First-principles data

Cr$_{3}$SiB$_{4}$ (Pmmm)
functional: DFT (PBEsol)
heat of formation: -0.46 eV per atom